Simulation summary

CuI$_2$, two-dimensional crystal
functional: PBE
electronic DOS in a window of about ±0.2 eV centered on the Fermi energy: 1.270 states/eV per atom

Ti$_2$S$_2$Te (#109)
functional: PBE
electronic DOS in a window of about ±0.2 eV centered on the Fermi energy: 0.835 states/eV per atom

VNbS4, sheet, +2% uniaxial strain along a shortest lattice vector
functional: PBE
electronic DOS in a window of about ±0.2 eV centered on the Fermi energy: 0.412 states/eV per atom
spin polarisation near the Fermi level: -32.58 %
largest local magnetic moment (spin contribution): 1.034 μB
energy relative to the unstrained structure: 2.970 meV per atom
uniaxial membrane stress (negative in compression): 1.628 N/m

ZrTaN$_2$ (#166), pressurized to 6 GPa
functional: BLYP
electronic DOS in a window of about ±0.2 eV centered on the Fermi energy: 0.374 states/eV per atom
⟨v$_F$⟩: 8.889 10⁵ m/s

CuAl3 (R-3m), +1.5% biaxial strain in the (11-20) plane, other dimensions held
functional: PBE
electronic DOS in a window of about ±0.2 eV centered on the Fermi energy: 0.360 states/eV per atom
energy relative to the unstrained structure: 3.542 meV per atom

Bi$_2$RuFeO$_6$ (#146), uniaxially strained by +1.6% along [0001], zero transverse strain
functional: r2SCAN
electronic DOS in a window of about ±0.2 eV centered on the Fermi energy: 0.362 states/eV per atom
spin polarisation near the Fermi level: -99.99 %
largest local magnetic moment (spin contribution): 3.933 μB
energy relative to the unstrained structure: 0.914 meV per atom
uniaxial stress (+ tensile, − compressive): 1.921 GPa

Co$_2$PtNiSi$_4$ (#6)
functional: WC
electronic DOS in a window of about ±0.2 eV centered on the Fermi energy: 0.255 states/eV per atom

Ta2W3N5 (Cm), -1.5% biaxial strain in the (010) plane
functional: revTPSS
electronic DOS in a window of about ±0.2 eV centered on the Fermi energy: 0.423 states/eV per atom

Hf$_4$NbC$_5$ (#166), fixed Ta$_4$NbC$_5$ cell
functional: PBE
electronic DOS in a window of about ±0.2 eV centered on the Fermi energy: 0.222 states/eV per atom

Ti$_4$HfCN$_4$ (#160), -1% strain applied along the [11$\bar{2}$0] axis
functional: PBE
electronic DOS in a window of about ±0.2 eV centered on the Fermi energy: 0.385 states/eV per atom
energy relative to the unstrained structure: 1.398 meV per atom
uniaxial stress (+ tensile, − compressive): -4.364 GPa

LaTiO$_3$ (#156)
functional: PBE
electronic DOS in a window of about ±0.2 eV centered on the Fermi energy: 0.472 states/eV per atom
spin polarisation near the Fermi level: 96.78 %
largest local magnetic moment (spin contribution): 0.867 μB
observed: LaTiO3 (orthorhombic, Pnma): ordered moment 0.45 μB (for Ti, 10 K)

AgCuS$_2$ (#14), (001) in-plane biaxial strain of +1.5%, no out-of-plane cell relaxation
functional: PBE
electronic DOS in a window of about ±0.2 eV centered on the Fermi energy: 0.402 states/eV per atom
energy relative to the unstrained structure: 3.042 meV per atom
mean in-plane normal stress in the tension-positive convention: 1.705 GPa

BaCu$_2$As$_2$ (#139)
functional: RPBE
electronic DOS in a window of about ±0.2 eV centered on the Fermi energy: 0.485 states/eV per atom

AgAlOSe (Pmm2)
functional: LDA
electronic DOS in a window of about ±0.2 eV centered on the Fermi energy: 0.127 states/eV per atom

AgNi$_5$Sn$_2$ (#6)
functional: LDA
electronic DOS in a window of about ±0.2 eV centered on the Fermi energy: 0.598 states/eV per atom

HfNbCN (#123), fixed TiNbCN cell
functional: LDA+SOC
electronic DOS in a window of about ±0.2 eV centered on the Fermi energy: 0.302 states/eV per atom
⟨v$_F$⟩: 8.929 10⁵ m/s

1T-PtSe$_2$ (#164), pressurized to 0.5 GPa
functional: PBE+D3(BJ)
electronic DOS in a window of about ±0.2 eV centered on the Fermi energy: 0.251 states/eV per atom

WMo3SeTe7, sheet, +1% biaxial strain in its plane
functional: PBE
electronic DOS in a window of about ±0.2 eV centered on the Fermi energy: 0.259 states/eV per atom

NbSiC$_2$ (#160), +1.5% strain applied along the [1$\bar{1}$00] axis
functional: PBEsol
electronic DOS in a window of about ±0.2 eV centered on the Fermi energy: 0.446 states/eV per atom
⟨v$_F$⟩: 3.478 10⁵ m/s
energy relative to the unstrained structure: 2.373 meV per atom
uniaxial stress (+ tensile, − compressive): 4.702 GPa

tetrataenite (NiFe), (001) in-plane biaxial strain of +2%, no out-of-plane cell relaxation
functional: PBEsol
electronic DOS in a window of about ±0.2 eV centered on the Fermi energy: 0.647 states/eV per atom
⟨v$_F$⟩: 4.421 10⁵ m/s
spin polarisation near the Fermi level: -47.31 %
largest local magnetic moment (spin contribution): 2.626 μB
energy relative to the unstrained structure: 10.92 meV per atom
mean in-plane normal stress in the tension-positive convention: 8.572 GPa
observed: unstrained Fe0.5Ni0.5 (alloy, Fm-3m): ordered moment 2.6 μB (for Fe, neutron diffraction and magnetometry)

ordered GaP$_{0.2}$Sb$_{0.8}$ (#123)
functional: PBE+D3
remark: doubtful
electronic DOS in a window of about ±0.2 eV centered on the Fermi energy: 0.474 states/eV per atom

Ti$_2$FePt$_3$ (#166)
functional: PBEsol
remark: doubtful
electronic DOS in a window of about ±0.2 eV centered on the Fermi energy: 1.056 states/eV per atom
spin polarisation near the Fermi level: -41.11 %
largest local magnetic moment (spin contribution): 2.497 μB

Nb2CP (Pmc21), at 4.5 GPa
functional: PBEsol
electronic DOS in a window of about ±0.2 eV centered on the Fermi energy: 0.530 states/eV per atom

Ti$_3$PtSi$_4$ (#6), uniaxially strained by -4.5% along [001], zero transverse strain
functional: PBE
electronic DOS in a window of about ±0.2 eV centered on the Fermi energy: 0.611 states/eV per atom